DFT results

[PBEsol on r2SCAN+rVV10 geometries] short-circuited RuAl(110)/Hf0.5Zr0.5O2(001)/RuAl(110) capacitor with a ferroelectric Pca2_1 film, 8 cation planes thick, ordered alloy, CsCl-type RuAl strained to fit the film, abrupt single-domain model, polarization counted from cubic fluorite, with 1/2 O removed for each outermost cation at its top interface, polarized away from the top interface (remark: not checked against measurements): change in conduction band offset at the top electrode relative to the stoichiometric interface = -0.20 eV
[LDA on r2SCAN+rVV10 geometries] a shorted capacitor of polar (Pca21) Hf0.5Zr0.5O2 (001) between Mo(110) electrodes, 8 cation planes thick, ordered alloy, bcc Mo strained to fit the film, abrupt single-domain model, polarization counted from cubic fluorite, with Mo in place of all the outermost cations and 1 O added for each outermost cation at its top interface, polarized away from the top interface (remark: not checked against measurements; sensitive to spin; the film became distorted at an interface): change in conduction band offset at the top electrode relative to the stoichiometric interface = 1.03 eV
[PBEsol on r2SCAN+rVV10 geometries] wurtzite Al0.67Sc0.33N(0001) capacitor with short-circuited Mo(110) electrodes, 8 cation planes thick, ordered alloy with zigzag chains of the rarer cation, bcc Mo strained to fit the film, abrupt single-domain model, with Hf in place of all the outermost cations at its top interface, polarized toward the top interface (remark: not checked against measurements): change in conduction band offset at the top electrode relative to the stoichiometric interface = -0.41 eV
[TASK on r2SCAN+rVV10 geometries] zero-bias MIM junction of FE HfO2(001) (Pca2_1) with W(110) on both sides, 8 cation planes thick, bcc W strained to fit the film, abrupt single-domain model, polarization counted from cubic fluorite, with 1/2 H added for each outermost cation at its top interface, polarized away from the top interface (remark: not checked against measurements): change in conduction band offset at the top electrode relative to the stoichiometric interface = 0.17 eV
[PBEsol on r2SCAN+rVV10 geometries] a shorted capacitor of polar (Pca21) Hf0.5Zr0.5O2 (001) between O-ended RuO2(100) electrodes, 8 cation planes thick, ordered alloy, rutile RuO2 strained to fit the film, abrupt single-domain model, polarization counted from cubic fluorite, with 1/2 O removed and 1/2 F added for each outermost cation at its top interface, polarized toward the top interface (remark: not checked against measurements; an electrode reconstructed; sensitive to spin in the reference capacitor; the reference film became distorted at an interface): change in conduction band offset at the top electrode relative to the stoichiometric interface = 0.08 eV
[RPBE on r2SCAN+rVV10 geometries] a shorted capacitor of wurtzite Al0.67Sc0.33N (0001) between Ti-ended TiN(111) electrodes, 8 cation planes thick, ordered alloy with zigzag chains of the rarer cation, rock-salt TiN strained to fit the film, single domain, with In in place of all the outermost cations at its top interface, polarized toward the top interface (remark: not checked against measurements; the electrode is strained by up to 5.6%; an interface reacted): change in conduction band offset at the top electrode relative to the stoichiometric interface = -0.64 eV
[TASK on r2SCAN+rVV10 geometries] shorted FeCAP made of (001)-oriented Pca21 Hf0.5Zr0.5O2 and (111)-oriented, titanium-terminated TiN electrodes, 8 cation planes thick, ordered alloy, rock-salt TiN strained to fit the film, abrupt single-domain model, polarization counted from cubic fluorite, with W in place of all the outermost cations and 1 O added for each outermost cation at its top interface, polarized away from the top interface (remark: not checked against measurements; the film became distorted at an interface; the reference film became distorted at an interface): change in conduction band offset at the top electrode relative to the stoichiometric interface = 1.47 eV
[TASK on r2SCAN+rVV10 geometries] ferroelectric orthorhombic (Pca2_1) Hf0.5Zr0.5O2(111) sandwiched between short-circuited Rh(111) electrodes, 6 cation planes thick, ordered alloy, fcc Rh strained to fit the film, abrupt single-domain model, polarization counted from cubic fluorite, with 1 O added for each outermost cation at its top interface, polarized away from the top interface (remark: not checked against measurements): change in conduction band offset at the top electrode relative to the stoichiometric interface = 0.90 eV